First-principles data

cesium cadmium bromide Cs3CdBr5 [#140], gallium on the cadmium site, 1 out of 4
functional: rSCAN
remark: doubtful: it includes the strain energy of another functional's geometry
substitution energy: 1.34 eV